With GLLB-SC, we obtain for ZnTe in F-43m a harmonic mean of the directional hole effective masses of 0.206 mₑ. Measurements on it find a hole mass of 0.6 m_e (zinc blende, single value).
Calculations on Zr3Ni in Pm-3n with GGA-PBEsol yield a density ρ of 7.353 g/cm3, an avg. NN distance r_NN of 2.736 Å, a lattice parameter a of 5.315 Å and an average distance from the Zr site to its 14 nearest neighbors of 3.088 Å.
With GGA-PBEsol, we obtain for AlGaN2 in #8 a heat of formation of -1.07 eV/atom.
Calculations on AgCu4Pt3 in #25 (-2% [010] uniaxial strain) with PET-MAD-S 1.6 (machine-learned potential) yield a cell volume per atom of 13.8 Å3/atom.
Calculations on BeS2Sn in #166 (under an applied pressure of 1.5 GPa) with r2SCAN meta-GGA yield a cell volume per atom of 17.6 Å3/atom.
Calculations on MoSe8Sn2W in #156 (under +2.25% shear between [0001] and [1-100]) with rev-vdW-DF2 yield an avg. NN distance r_NN of 2.650 Å, a minimum first-shell coordination distance d_min of Se of 2.591 Å and a maximum distance from Se to its first-shell neighbors of 2.770 Å.
With DFT-LDA, we obtain for CrRh3 in #221 (spin arrangement: tetrahedral) a near-Fermi-level density of states (DOS, window half-width ≈ 0.4 eV) of 1.238 states/eV per atom and a largest single-site spin moment (m_max) of 0.077 μ_B.
With evGW0@r²SCAN, we obtain for Al3GaInN7Y2 in #8 a calculated bandgap of 2.80 eV.
With AM05, we obtain for galena (PbS) in Fm-3m (-0.5% biaxial strain in the (110) plane) a calculated bandgap of 0.36 eV. Experimentally, unstrained PbS (Fm-3m) has a band gap of 0.41 eV (bulk).
Calculations on MgAg5 in P-62m with MACE-MPA-0 (machine-learned potential) yield a heat of formation of -0.11 eV/atom.
With r2SCAN meta-GGA, we obtain for YPt2Ge2 in P4/nmm (at 12 GPa) a near-Fermi-level density of states (DOS, window half-width ≈ 0.2 eV) of 0.477 states/eV per atom.
Calculations on Ru8Si in I4/mmm (+2.4% uniaxial strain along [110]) with HSE06 hybrid DFT yield a cell volume per atom of 13.4 Å3/atom.